Relaxed structures from a DFT study of Pt on In's site in InAlP2 (P-4m2)

They can include metastable forms and reference structures, such as a clean host or a free molecule. Learned potentials proposed many of the starting structures, and made any amorphous part.

A periodic cell (Al12In11P24Pt, charge +1), relaxed in r2SCAN:
48
Lattice="-4.0164 -8.0328 -5.6938 4.0164 -8.0328 5.6938 -8.0328 4.0164 5.6938" pbc="T T T"
P -4.018 -6.238 -4.145
Al -1.995 -9.992 -2.805
Al -6.051 -6.06 -2.803
Al -1.994 -6.062 -2.8
P -1.993 -12.049 -1.555
P -6.04 -8.029 -1.499
P -2.007 -8.033 -1.475
P -6.083 -4.032 -1.539
P -2.046 -4.017 -1.545
Pt -0.003 -16.049 0.007
In -3.995 -12.051 0.005
In -8.169 -4.023 -0.014
In -4.058 -4.021 0.024
In -0.01 -3.912 -0.001
In -4.032 -8.044 0.059
P -8.066 -6.016 1.548
P -8.067 -2.012 1.529
P 0 -1.774 1.53
P -4.014 -10.074 1.592
P 0.017 -10.086 1.561
P -4.01 -6.023 1.581
P 0.036 -5.984 1.556
P -4.015 -1.997 1.554
Al -6.074 -10.038 2.809
Al -6.04 -6.024 2.835
Al -1.978 -6.013 2.845
Al -6.052 -2.007 2.823
Al -1.991 -10.06 2.86
Al -2.026 -1.956 2.873
P -6.274 -12.068 4.135
P -6.012 -8.05 4.117
P -1.91 -8.035 4.124
P 2.245 -8.043 4.146
P -6.032 -4.014 4.112
P -1.96 -3.996 4.112
P -6.065 0.013 4.109
In -3.97 -8.062 5.638
In -4.004 -4.005 5.626
In -7.998 -8.132 5.692
In 0.129 -8.034 5.693
In -7.997 -4.019 5.712
In -4.071 0.031 5.676
P -4.02 -6.035 7.151
P -4.015 -1.999 7.176
P 0.006 -6.021 7.251
Al -5.97 -6.062 8.501
Al -2.064 -6.044 8.474
Al -5.962 -1.984 8.508

A periodic cell (Al12In11P24Pt, charge +1, atomic moments summing to 1.2 μB), relaxed in r2SCAN:
48
Lattice="-4.0164 -8.0328 -5.6938 4.0164 -8.0328 5.6938 -8.0328 4.0164 5.6938" pbc="T T T"
Al -6.063 -6.065 -2.852
P -2.017 -12.026 -1.572
P -6.032 -4.04 -1.582
P -2.043 -4.034 -1.579
P -6.036 -8.033 -1.533
P -2.012 -8.035 -1.52
In -4.014 -12.039 -0.001
In -4.032 -8.044 0.032
In -8.046 -4.036 -0.009
In -4.038 -4.025 0.002
P -0.027 -14.249 1.473
P -8.017 -6.029 1.549
P -8.03 -2.023 1.534
P -4.025 -2.006 1.536
P 0.012 -1.81 1.465
P -4.032 -10.063 1.584
P 0.012 -10.058 1.569
P -4.008 -6.024 1.558
P 0.024 -5.994 1.558
Al -10.009 -5.978 2.835
Al -6.014 -6.03 2.848
Al -1.996 -6.011 2.84
Al -10.028 -2.059 2.828
Al -6.029 -2.021 2.84
Al -2.025 -1.956 2.826
Al -6.056 -10.053 2.87
Al -2.01 -10.048 2.85
P -6.009 -8.042 4.144
P -1.981 -8.026 4.123
P -6.016 -4.023 4.134
P -1.975 -3.987 4.102
P -6.024 -0.006 4.128
P -6.155 -12.077 4.238
P 2.119 -8.015 4.232
In -8.024 -8.073 5.669
In -3.992 -8.041 5.688
In 0.012 -8.022 5.704
Pt 4.005 -8.029 5.685
In -8.01 -4.013 5.693
In -3.993 -4 5.661
In -8.038 0.045 5.65
In -4.033 -0.001 5.7
P -4.014 -6.015 7.217
P -0.029 -6.008 7.249
P -4.009 -2.011 7.239
Al -5.989 -6.027 8.543
Al -2.045 -6.033 8.543
Al -5.99 -1.992 8.543

A periodic cell (Al12In11P24Pt, charge +3), relaxed in r2SCAN:
48
Lattice="-4.0164 -8.0328 -5.6938 4.0164 -8.0328 5.6938 -8.0328 4.0164 5.6938" pbc="T T T"
Al -6.088 -6.081 -2.856
P -2.025 -12.003 -1.564
P -6.024 -8.043 -1.554
P -6.047 -4.053 -1.597
P -2.064 -4.064 -1.574
P -2.028 -8.044 -1.526
In -4.021 -12.021 0.005
In -4.04 -8.044 0.037
In -8.01 -4.039 0.037
In -4.054 -4.046 0.005
P -0.019 -14.205 1.401
P -0.001 -1.851 1.401
P -8.008 -6.048 1.543
P -8.029 -2.012 1.529
P -4.032 -2.027 1.525
P -4.036 -10.065 1.605
P 0.012 -10.04 1.591
P -3.999 -6.032 1.559
P 0.035 -6.018 1.584
Al -9.987 -5.971 2.829
Al -5.993 -6.008 2.844
Al -1.991 -6.001 2.843
Al -10.011 -2.074 2.825
Al -6.026 -2.029 2.841
Al -2.056 -1.968 2.828
Al -6.066 -9.983 2.861
Al -2.012 -10.044 2.861
P -1.955 -8.017 4.12
P -6.018 -4.018 4.138
P -1.971 -3.984 4.103
P -6.021 -0.025 4.133
P -5.986 -8.008 4.152
P -6.212 -12.054 4.278
P 2.164 -8.025 4.265
In -8.011 -7.993 5.637
In -8.046 -0.041 5.622
In -3.967 -8.033 5.689
Pt 4 -8.036 5.685
In -8.011 -4.014 5.68
In -3.991 -3.997 5.654
In -4.022 -0.006 5.684
In -0.021 -8.019 5.76
P -4.018 -6.009 7.227
P -4.003 -2.01 7.24
P -0.048 -5.985 7.26
Al -5.982 -6.083 8.534
Al -5.968 -1.944 8.537
Al -2.075 -6.073 8.552

A periodic cell (Al12In11P24Pt, charge -1), relaxed in r2SCAN:
48
Lattice="-4.0164 -8.0328 -5.6938 4.0164 -8.0328 5.6938 -8.0328 4.0164 5.6938" pbc="T T T"
P -3.888 -6.252 -4.204
Al -2.088 -9.993 -2.862
Al -5.946 -6.106 -2.896
P -1.993 -12.075 -1.584
P -6.028 -4.069 -1.59
P -6.053 -8.053 -1.519
P -2 -8.017 -1.525
P -2.018 -4.023 -1.534
In -8.12 -3.975 -0.071
In -8.08 -7.982 0.007
In -4.021 -8.028 0.001
In 0.007 -8.048 0.021
In -4.044 -4.013 0.005
In -0.036 -3.895 0.068
P -3.984 -10.052 1.525
P 0.006 -10.113 1.511
P -8.091 -5.965 1.54
P -8.025 -1.987 1.531
P -4.028 -6.022 1.563
P 0.031 -6.019 1.573
P -4.046 -2.01 1.578
P -0.132 -1.797 1.552
Al -1.983 -10.082 2.826
Al 1.996 -10.067 2.839
Al -5.997 -10.009 2.798
Al -1.997 -6.051 2.846
Al -6.064 -5.981 2.831
Al -10.012 -2.003 2.855
Al -6.054 -1.95 2.856
Al -2.05 -2.035 2.889
P -1.954 -8.068 4.123
P -6.005 -8.002 4.097
P -6.033 -3.977 4.135
P -6.187 -11.913 4.161
P 2.179 -8.148 4.194
P -2.005 -4.056 4.156
P -6.076 0.074 4.155
In -7.991 -8.173 5.683
In 0.104 -8.065 5.673
In -3.986 -8.021 5.659
In -4.022 -4.008 5.691
In 0.034 -4.05 5.687
Pt -8.005 3.973 5.69
P -4.028 -6.023 7.22
P -4.007 -1.982 7.214
P 0.017 -6.041 7.257
Al -2.046 -5.926 8.558
Al -5.967 -2.094 8.578

A periodic cell (Al12In11P24Pt, charge -1, atomic moments summing to 1.2 μB), relaxed in r2SCAN:
48
Lattice="-4.0164 -8.0328 -5.6938 4.0164 -8.0328 5.6938 -8.0328 4.0164 5.6938" pbc="T T T"
Al -2.043 -10.025 -2.848
Al -5.996 -6.036 -2.849
Al -2.041 -6.033 -2.847
P -1.989 -12.058 -1.563
P -2.017 -4.006 -1.554
P -6.035 -8.029 -1.53
P -2.006 -8.031 -1.526
P -6.056 -4.022 -1.545
In -3.989 -12.065 0
In 0.015 -12.146 0.029
In -4.022 -8.04 0.018
In 0.009 -8.032 0.013
Pt -12.04 -4.009 0.01
In -8.152 -4.018 -0.049
In -4.031 -4.004 0.003
In -0.01 -3.917 0.033
P -0.002 -14.218 1.52
P -8.062 -6.01 1.544
P -8.059 -2.019 1.538
P -0.003 -1.835 1.514
P -4.012 -10.058 1.565
P 0.015 -10.065 1.552
P -4.017 -6.021 1.563
P 0.018 -6.001 1.552
P -4.009 -1.993 1.559
Al -6.05 -10.082 2.844
Al -1.993 -10.051 2.848
Al -6.046 -6.031 2.835
Al -1.99 -6.027 2.846
Al -6.043 -1.999 2.827
Al -1.977 -1.984 2.84
P -6.027 -8.051 4.121
P -1.958 -8.037 4.139
P -6.032 -4.015 4.121
P -1.985 -4.011 4.128
P -6.056 0.013 4.124
P -6.214 -12.06 4.158
P 2.198 -8.038 4.179
In -4.001 -8.05 5.666
In 0.121 -8.032 5.663
In -4.01 -4.013 5.665
In -4.048 0.017 5.682
P -4.015 -6.033 7.201
P -4.02 -2.002 7.21
P 0.013 -6.034 7.25
Al -5.995 -6 8.546
Al -2.025 -6 8.525
Al -5.996 -2.041 8.552

A periodic cell (Al12In11P24Pt, charge -3), relaxed in r2SCAN:
48
Lattice="-4.0164 -8.0328 -5.6938 4.0164 -8.0328 5.6938 -8.0328 4.0164 5.6938" pbc="T T T"
Al -2.089 -10.039 -2.893
Al -5.941 -5.997 -2.905
Al -2.083 -5.988 -2.897
P -1.989 -12.051 -1.569
P -6.026 -8.012 -1.566
P -2.011 -8.013 -1.576
P -6.021 -3.996 -1.56
P -1.985 -3.978 -1.563
In -8.131 -4.001 -0.089
In -3.99 -12.06 -0.01
In -4.014 -8.03 -0.02
In -0.019 -8.012 -0.007
In -4.001 -3.976 -0.019
In -0.01 -12.127 0.066
In -0.005 -3.898 0.068
P 0.006 -14.196 1.468
P -4.021 -10.034 1.545
P 0.007 -10.016 1.544
P -8.061 -5.997 1.533
P -4.031 -6.008 1.541
P -0.01 -6.007 1.547
P -8.054 -2.011 1.537
P 0.001 -1.829 1.472
P -4.004 -1.973 1.55
Al -1.999 -10.025 2.836
Al -6.058 -6.028 2.831
Al -2.012 -6.024 2.843
Al -6.034 -1.98 2.824
Al -1.93 -1.987 2.794
Al -6.038 -10.112 2.883
Al 2.004 -9.939 2.904
Al 1.993 -6.09 2.898
P -6.051 -8.039 4.127
P -2.015 -8.022 4.147
P -6.026 -4.005 4.125
P -2.005 -4.006 4.129
P -6.044 0.023 4.133
P -6.185 -12.049 4.2
P 2.187 -8.012 4.23
In 0.111 -8.009 5.622
Pt -8.005 -12.032 5.69
In -4.038 -8.018 5.693
In -4.008 -4.01 5.697
In -4.023 0.012 5.682
P 0.02 -6.027 7.243
P -4.032 -1.997 7.24
P -4.021 -6.011 7.251
Al -1.991 -5.947 8.569

A periodic cell (Al12In11P24Pt, charge -2, atomic moments summing to 0.6 μB), relaxed in r2SCAN:
48
Lattice="-4.0164 -8.0328 -5.6938 4.0164 -8.0328 5.6938 -8.0328 4.0164 5.6938" pbc="T T T"
Al -2.068 -10.019 -2.87
Al -5.955 -6.055 -2.893
Al -2.035 -6.017 -2.872
P -1.992 -12.063 -1.575
P -6.009 -4.034 -1.576
P -1.999 -4.001 -1.558
P -6.039 -8.034 -1.535
P -2 -8.019 -1.544
In -8.101 -3.996 -0.078
In 0.011 -12.177 0.032
In -8.057 -8.008 0.006
In -4.014 -8.032 -0.004
In -0.001 -8.029 0.013
In -4.013 -3.994 -0.006
In -0.016 -3.884 0.058
P 0.044 -14.264 1.487
P 0.009 -10.074 1.526
P -4.002 -10.048 1.537
P -8.061 -5.987 1.542
P -8.038 -2.003 1.534
P -0.037 -1.804 1.524
P -4.027 -6.014 1.553
P 0.005 -5.999 1.552
P -4.022 -1.991 1.564
Al -6.015 -10.08 2.848
Al -1.99 -10.055 2.832
Al -6.053 -6.014 2.841
Al -2.005 -6.037 2.846
Al -6.041 -1.971 2.842
Al -1.982 -2.002 2.837
Al 2 -9.99 2.877
Al 2.016 -6.097 2.889
P -6.03 -8.036 4.117
P -1.998 -8.046 4.136
P -6.026 -3.996 4.134
P -2.002 -4.026 4.137
P -6.052 0.044 4.143
P -6.15 -12.002 4.191
P 2.146 -8.059 4.212
In 0.087 -8.035 5.647
In -4.018 -8.016 5.683
In -4.01 -4.009 5.695
In 0.029 -4.04 5.686
Pt -8.014 3.993 5.683
P -4.021 -6.012 7.244
P 0.015 -6.036 7.249
P -4.022 -1.997 7.237
Al -2.008 -5.938 8.566

A periodic cell (Al12In11P24Pt, atomic moments summing to 0.6 μB), relaxed in r2SCAN:
48
Lattice="-4.0164 -8.0328 -5.6938 4.0164 -8.0328 5.6938 -8.0328 4.0164 5.6938" pbc="T T T"
P -4.07 -6.238 -4.134
Al -2.027 -6.066 -2.828
Al -6.053 -6.036 -2.807
P -1.994 -12.055 -1.557
P -2.031 -4.008 -1.563
P -6.038 -8.027 -1.512
P -2.005 -8.039 -1.491
P -6.066 -4.019 -1.532
Pt 0.001 -16.037 0.011
In 0.012 -12.163 0.026
In -3.996 -12.057 0.002
In -4.031 -8.053 0.048
In -8.154 -4.047 -0.03
In -4.036 -4.015 0.013
P -8.042 -6.034 1.549
P 0.017 -5.974 1.537
P -8.067 -2.037 1.533
P -4 -1.992 1.546
P 0.063 -1.774 1.517
P -4.026 -10.077 1.59
P 0.015 -10.076 1.564
P -4.012 -6.027 1.573
Al -6.077 -10.107 2.848
Al -6.035 -6.055 2.845
Al -1.986 -6.015 2.842
Al -6.04 -2.026 2.817
Al -1.978 -1.946 2.834
Al -1.999 -10.054 2.859
Al -10.015 -5.998 2.879
P -6.03 -8.085 4.13
P -1.95 -8.031 4.13
P -6.026 -4.032 4.116
P -1.962 -3.988 4.102
P -6.048 -0.012 4.108
P -6.225 -12.14 4.157
P 2.194 -7.997 4.165
In -3.997 -4.017 5.637
In -3.995 -8.071 5.658
In 0.111 -8.027 5.664
In -8.004 -4.016 5.712
In -4.055 0.001 5.684
In -8.031 0.118 5.688
P -4.016 -6.041 7.174
P 0.007 -6.033 7.24
P -4.022 -2.019 7.2
Al -2.031 -6.054 8.484
Al -5.976 -6.006 8.532
Al -5.999 -2.004 8.518

A periodic cell (Al12In11P24Pt, atomic moments summing to 1.8 μB), relaxed in r2SCAN:
48
Lattice="-4.0164 -8.0328 -5.6938 4.0164 -8.0328 5.6938 -8.0328 4.0164 5.6938" pbc="T T T"
Al -6.02 -6.048 -2.879
P -2.01 -12.027 -1.568
P -6.026 -8.038 -1.562
P -2.016 -8.039 -1.551
P -6.035 -4.034 -1.576
P -2.026 -4.038 -1.573
In -4.009 -12.046 0.001
In -4.027 -8.043 0.009
In -8.062 -4.027 -0.018
In -4.028 -4.021 -0.008
In -0.006 -4.003 -0.01
Pt -0.002 0 0.004
P -0.012 -14.169 1.445
P -0.006 -1.895 1.444
P -8.029 -6.029 1.54
P -8.034 -2.017 1.537
P -4.024 -2.012 1.542
P -4.028 -10.053 1.576
P 0.014 -10.039 1.572
P -4.008 -6.025 1.55
P 0.025 -6.022 1.568
Al -10.053 -6.002 2.806
Al -6.02 -6.026 2.838
Al -1.994 -6.022 2.844
Al -10.06 -2.037 2.807
Al -6.03 -2.014 2.839
Al -1.999 -1.988 2.81
Al -6.049 -10.053 2.879
Al -2.005 -10.043 2.85
P -6.012 -8.027 4.14
P -1.984 -8.029 4.139
P -6.019 -4.021 4.133
P -1.987 -4.002 4.116
P -6.031 -0.008 4.132
P -6.161 -12.051 4.235
P 2.132 -8.027 4.241
In -8.024 -8.043 5.688
In -4 -8.03 5.695
In 0.032 -8.024 5.704
In -8.027 -4.016 5.688
In -4.001 -4.006 5.678
In -4.02 -0.003 5.684
P -4.017 -6.015 7.239
P -4.011 -2.006 7.242
P -0.023 -6.01 7.261
Al -5.999 -6.012 8.572
Al -2.04 -6.013 8.57
Al -5.991 -2.015 8.571

A periodic cell (Al12In11P24Pt, charge +2, atomic moments summing to 0.6 μB), relaxed in r2SCAN:
48
Lattice="-4.0164 -8.0328 -5.6938 4.0164 -8.0328 5.6938 -8.0328 4.0164 5.6938" pbc="T T T"
Al -6.072 -6.069 -2.829
P -2.008 -12.025 -1.558
P -6.067 -4.043 -1.566
P -2.057 -4.042 -1.558
P -6.032 -8.034 -1.525
P -2.018 -8.039 -1.501
In -4.008 -12.034 0.005
In -4.036 -8.046 0.049
In -8.093 -4.029 0.014
In -4.059 -4.032 0.017
P -0.011 -14.237 1.478
P -8.037 -6.031 1.545
P -8.049 -2.01 1.529
P -4.024 -2.011 1.543
P -0.002 -1.815 1.468
P -4.024 -10.069 1.599
P 0.016 -10.063 1.579
P -4.004 -6.027 1.569
P 0.037 -6.002 1.571
Al -6.07 -10.011 2.834
Al -6.017 -6.017 2.838
Al -1.984 -6.005 2.843
Al -6.041 -2.019 2.833
Al -2.001 -10.054 2.862
Al -10.005 -5.973 2.858
Al -10.016 -2.06 2.861
Al -2.041 -1.96 2.852
P -5.998 -8.03 4.133
P -1.93 -8.024 4.119
P -6.026 -4.018 4.123
P -1.966 -3.989 4.108
P -6.043 -0.006 4.121
P -6.244 -12.061 4.2
P 2.206 -8.033 4.203
In -3.999 -4.002 5.639
In -8.002 -8.061 5.664
In -3.966 -8.049 5.66
In 0.055 -8.028 5.726
Pt 4.007 -8.026 5.693
In -8.003 -4.017 5.697
In -8.044 0.031 5.657
In -4.047 0.013 5.679
P -4.019 -6.024 7.187
P -4.008 -2.004 7.206
P -0.022 -6.003 7.253
Al -5.975 -6.075 8.519
Al -2.07 -6.062 8.511
Al -5.962 -1.961 8.522

A periodic cell (Al24In23P48Pt, charge +1), relaxed in r2SCAN:
96
Lattice="0 8.0328 11.3876 8.0328 -12.0491 0 8.0328 12.0491 0" pbc="T T T"
In 8.037 -8.172 0.015
In 4.011 -4.01 0
In 8.032 -4.047 0.003
In 12.055 -4.009 0.002
Pt 0.023 -0.004 0.015
In 4.008 4.012 0.001
In 12.06 4.015 0
In 8.034 8.177 0.004
P 8.031 -6.102 1.531
P 3.99 -1.993 1.54
P 8.029 -2.012 1.537
P 12.071 -1.994 1.544
P 3.992 1.996 1.543
P 8.031 2.035 1.547
P 12.07 2 1.544
P 4.02 6.024 1.542
P 12.045 6.025 1.543
P 8.03 6.108 1.532
P 8.018 10.27 1.55
P 8.014 -10.278 1.555
Al 6.02 -6.041 2.83
Al 10.04 -6.042 2.826
Al 6.013 -1.996 2.826
Al 10.044 -1.996 2.825
Al 6.01 2.017 2.837
Al 10.049 2.018 2.836
Al 6.024 6.048 2.837
Al 10.036 6.046 2.837
Al 2.015 1.952 2.875
Al 14.036 1.955 2.887
Al 6.008 10.088 2.884
Al 10.047 10.09 2.873
P 6.014 -4.018 4.107
P 10.054 -4.02 4.103
P 6.013 0.007 4.131
P 10.051 0.008 4.13
P 2.002 3.994 4.118
P 6.024 4.036 4.134
P 10.044 4.034 4.139
P 14.058 3.998 4.125
P 6.04 8.051 4.136
P 10.02 8.056 4.13
P 2.024 -0.01 4.218
P 14.035 -0.007 4.22
In 8.035 -4.009 5.635
In 4.055 -0.002 5.745
In 8.033 0.039 5.652
In 12.01 0.006 5.741
In 4.012 4.01 5.691
In 8.032 4.024 5.694
In 12.053 4.012 5.7
In 4.014 8.045 5.675
In 8.03 8.032 5.708
In 12.049 8.043 5.673
In 8.029 12.04 5.746
In 8.031 16.032 5.664
P 8.032 -6.031 7.168
P 8.035 -1.99 7.169
P 8.032 2.012 7.243
P 4 6.042 7.239
P 4.021 2.018 7.27
P 12.042 2.019 7.275
P 8.031 6.028 7.258
P 12.069 6.048 7.252
P 3.995 10.022 7.271
P 8.032 10.019 7.278
P 12.076 10.008 7.279
P 8.033 14.067 7.261
Al 6.091 -1.996 8.516
Al 9.986 -1.999 8.505
Al 1.96 6.019 8.496
Al 6.009 6.026 8.546
Al 10.049 6.027 8.549
Al 14.112 6.027 8.507
Al 6.035 2.008 8.555
Al 10.026 2.007 8.557
Al 6.01 10.04 8.561
Al 10.052 10.036 8.563
Al 6.027 14.071 8.559
Al 10.037 14.07 8.56
P 6.041 -0.018 9.841
P 10.03 -0.023 9.838
P 2.001 4.048 9.837
P 6.024 4.018 9.842
P 10.044 4.018 9.844
P 14.066 4.051 9.837
P 1.764 8.033 9.827
P 5.962 8.031 9.849
P 6.019 12.058 9.843
P 10.05 12.054 9.842
P 10.101 8.029 9.856
P 14.321 8.041 9.858
In 3.881 8.035 11.367
In 8.028 8.043 11.378
In 12.18 8.035 11.371
In 8.034 12.094 11.385

A periodic cell (Al24In23P48Pt, charge -1, atomic moments summing to 1.2 μB), relaxed in r2SCAN:
96
Lattice="0 8.0328 11.3876 8.0328 -12.0491 0 8.0328 12.0491 0" pbc="T T T"
In 8.033 -8.166 0.041
In 4.003 -4.002 -0.001
In 8.034 -4.039 0.008
In 12.065 -4.003 0.002
Pt 0.041 -0.004 0.012
In 8.034 4.045 0.003
In 8.034 8.168 0.037
P 8.016 -10.229 1.524
P 8.03 -6.072 1.536
P 3.992 -1.99 1.543
P 8.03 -2.009 1.545
P 12.067 -1.992 1.546
P 3.992 1.991 1.543
P 8.03 2.018 1.547
P 12.066 1.994 1.544
P 4.018 6.022 1.542
P 12.048 6.024 1.542
P 8.032 6.073 1.537
P 8.02 10.223 1.526
Al 6.024 -6.03 2.84
Al 10.037 -6.032 2.836
Al 6.006 -2.001 2.83
Al 10.051 -2.001 2.83
Al 1.967 1.979 2.832
Al 6.006 2.006 2.832
Al 10.052 2.01 2.833
Al 14.081 1.984 2.844
Al 6.027 6.031 2.841
Al 10.036 6.032 2.841
Al 6.052 10.062 2.845
Al 10.001 10.066 2.835
P 6.019 -4.013 4.127
P 10.049 -4.016 4.124
P 6.02 0.003 4.137
P 10.045 0.005 4.136
P 2.004 4.004 4.126
P 6.022 4.017 4.136
P 10.047 4.021 4.141
P 14.057 4.01 4.134
P 6.03 8.036 4.138
P 10.033 8.042 4.131
P 2.017 -0.004 4.17
P 14.049 -0.002 4.173
In 8.033 -8.036 5.682
In 8.035 -4.012 5.676
In 4.023 -0.008 5.715
In 8.033 0.007 5.682
In 12.043 0 5.711
In 4.008 4.016 5.692
In 8.033 4.021 5.693
In 12.058 4.024 5.703
In 4.021 8.037 5.69
In 8.033 8.031 5.693
In 12.043 8.038 5.688
In 8.033 12.043 5.707
P 8.032 -6.026 7.215
P 8.033 -2.003 7.217
P 8.032 2.012 7.245
P 4.012 6.028 7.241
P 8.033 14.059 7.25
P 4.019 2.01 7.256
P 12.043 2.012 7.259
P 8.034 6.026 7.252
P 12.061 6.039 7.255
P 4.008 10.036 7.253
P 8.034 10.03 7.259
P 12.066 10.026 7.263
Al 10.017 -2.044 8.544
Al 6.016 6.03 8.545
Al 10.047 6.032 8.548
Al 1.986 6.059 8.54
Al 6.016 10.034 8.549
Al 6.058 -2.05 8.561
Al 6.028 1.998 8.556
Al 10.033 1.997 8.559
Al 14.087 6.069 8.556
Al 10.048 10.031 8.55
Al 6.026 14.073 8.555
Al 10.036 14.073 8.556
P 6.043 -0.02 9.838
P 10.024 -0.023 9.838
P 1.995 4.041 9.838
P 6.026 4.016 9.841
P 10.044 4.016 9.841
P 14.073 4.04 9.838
P 1.831 8.031 9.849
P 5.989 8.032 9.849
P 6.022 12.052 9.838
P 10.045 12.051 9.837
P 10.078 8.031 9.854
P 14.269 8.034 9.893
In 3.889 8.033 11.341
In 12.177 8.033 11.345
In 8.031 8.037 11.375
In 4.002 12.036 11.386
In 12.065 12.037 11.386

A periodic cell (Al24In23P48Pt, charge -3), relaxed in r2SCAN:
96
Lattice="0 8.0328 11.3876 8.0328 -12.0491 0 8.0328 12.0491 0" pbc="T T T"
In 3.997 -3.996 0.004
In 8.036 -4.022 0.017
In 12.077 -3.996 0.007
Pt 0.016 0.009 0.009
In 3.998 3.998 0.004
In 8.035 4.02 0.012
In 12.07 3.997 0.002
In 8.03 -8.143 0.078
In 8.034 8.146 0.079
P 8.032 -10.202 1.47
P 3.994 -1.988 1.548
P 12.077 -1.988 1.549
P 3.995 1.988 1.546
P 12.074 1.987 1.547
P 4.018 6.024 1.55
P 12.053 6.024 1.546
P 8.037 10.209 1.465
P 8.032 -6.023 1.56
P 8.035 -2 1.561
P 8.033 1.997 1.554
P 8.036 6.021 1.555
Al 6 -2.003 2.837
Al 10.067 -2 2.837
Al 1.925 2.007 2.791
Al 6.002 1.996 2.83
Al 10.063 2.002 2.83
Al 14.14 2.014 2.797
Al 6.113 10.044 2.797
Al 9.957 10.043 2.793
Al 6.028 -6.016 2.86
Al 10.037 -6.016 2.857
Al 6.03 6.015 2.852
Al 10.039 6.017 2.851
P 10.046 -4.003 4.149
P 2.004 0.001 4.12
P 6.027 0 4.15
P 10.045 0.004 4.149
P 14.069 0.007 4.127
P 2.006 4.017 4.139
P 6.021 3.997 4.146
P 10.053 4.005 4.145
P 14.066 4.021 4.144
P 6.029 8.027 4.137
P 10.045 8.028 4.137
P 6.027 -4.004 4.152
In 8.037 -8.007 5.706
In 8.038 -4.019 5.721
In 3.989 -0.011 5.688
In 8.036 -0.023 5.714
In 12.081 -0.012 5.688
In 4.005 4.03 5.7
In 8.037 4.017 5.694
In 12.066 4.032 5.708
In 4.034 8.031 5.705
In 8.036 8.031 5.685
In 12.039 8.03 5.708
In 8.038 12.049 5.675
P 4.018 2.006 7.247
P 12.049 2.004 7.249
P 8.035 10.041 7.245
P 8.034 14.054 7.246
P 8.037 -6.023 7.269
P 8.034 -2.014 7.268
P 8.035 2.01 7.253
P 4.016 6.025 7.258
P 8.036 6.024 7.251
P 12.056 6.028 7.265
P 4.011 10.04 7.251
P 12.056 10.042 7.253
Al 6.021 6.035 8.549
Al 6.02 10.03 8.541
Al 10.045 10.03 8.543
Al 6.027 -2.093 8.605
Al 10.038 -2.091 8.606
Al 6.022 1.989 8.56
Al 10.043 1.986 8.565
Al 10.048 6.034 8.552
Al 2.007 6.103 8.604
Al 14.065 6.107 8.608
Al 6.027 14.075 8.557
Al 10.038 14.077 8.557
P 6.047 -0.018 9.842
P 10.019 -0.02 9.848
P 1.989 4.033 9.847
P 6.029 4.015 9.843
P 10.046 4.014 9.845
P 14.083 4.032 9.845
P 6.015 8.035 9.847
P 10.059 8.034 9.85
P 6.027 12.048 9.84
P 10.042 12.049 9.838
P 1.835 8.029 9.924
P 14.246 8.032 9.93
In 3.891 8.031 11.32
In 12.182 8.032 11.318
In 8.037 8.031 11.368

A periodic cell (Al24In23P48Pt, charge -2, atomic moments summing to 0.6 μB), relaxed in r2SCAN:
96
Lattice="0 8.0328 11.3876 8.0328 -12.0491 0 8.0328 12.0491 0" pbc="T T T"
In 3.993 -3.998 0.004
In 8.031 -4.043 0.014
In 12.062 -4.003 0.006
Pt 0.012 -0.014 0
In 4.006 4 0.001
In 8.036 4.04 0.008
In 12.069 3.994 0.001
In 8.044 -8.189 0.05
In 8.017 8.186 0.056
P 8.065 -10.264 1.5
P 8.031 -6.076 1.539
P 3.99 -1.988 1.544
P 4.011 1.991 1.547
P 8.035 2.009 1.548
P 12.072 1.982 1.543
P 4.014 6.02 1.547
P 12.05 6.019 1.542
P 8.029 6.067 1.539
P 8.002 10.251 1.515
P 8.024 -2.013 1.556
P 12.055 -1.997 1.552
Al 6.026 -6.035 2.846
Al 10.034 -6.034 2.848
Al 5.996 -2.006 2.836
Al 10.048 -2.008 2.84
Al 1.972 1.99 2.822
Al 6.013 2.001 2.837
Al 10.059 2.001 2.828
Al 14.123 1.973 2.806
Al 6.025 6.023 2.847
Al 10.034 6.029 2.84
Al 6.058 10.047 2.831
Al 9.974 10.069 2.812
P 6.022 -4.018 4.136
P 10.039 -4.019 4.138
P 6.026 -0.002 4.148
P 10.038 0.002 4.144
P 2.009 4.008 4.141
P 6.024 4.008 4.143
P 10.044 4.011 4.131
P 14.071 3.997 4.126
P 6.022 8.026 4.141
P 10.034 8.041 4.125
P 2.019 0 4.155
P 14.056 -0.003 4.155
In 8.034 -8.017 5.699
In 8.03 -4.022 5.702
In 4.011 -0.012 5.711
In 8.032 -0.017 5.708
In 12.057 -0.006 5.699
In 4.01 4.025 5.705
In 8.037 4.015 5.692
In 12.062 4.018 5.684
In 4.019 8.029 5.699
In 8.033 8.031 5.687
In 12.035 8.033 5.692
In 8.037 12.05 5.691
P 12.044 2.009 7.248
P 8.028 6.022 7.246
P 12.04 6.02 7.239
P 4.019 10.038 7.245
P 8.038 10.037 7.247
P 8.032 14.06 7.25
P 8.025 -6.024 7.253
P 8.035 -2.02 7.252
P 4.017 2.007 7.259
P 8.032 2.008 7.25
P 4.005 6.03 7.261
P 12.061 10.028 7.259
Al 6.017 6.029 8.55
Al 10.038 6.028 8.545
Al 6.026 10.032 8.542
Al 10.046 10.03 8.547
Al 6.038 -2.099 8.589
Al 10.046 -2.07 8.569
Al 6.025 1.985 8.564
Al 10.038 1.992 8.559
Al 1.988 6.106 8.589
Al 14.045 6.083 8.569
Al 6.023 14.074 8.554
Al 10.033 14.082 8.562
P 6.048 -0.037 9.841
P 10.032 -0.023 9.836
P 1.981 4.049 9.847
P 6.023 4.009 9.846
P 10.038 4.012 9.843
P 14.066 4.037 9.838
P 6.019 8.033 9.843
P 10.052 8.028 9.845
P 6.028 12.052 9.837
P 10.045 12.052 9.839
P 14.202 8 9.911
P 1.87 8.059 9.908
In 3.919 8.038 11.33
In 12.15 8.019 11.33
In 8.034 8.029 11.373
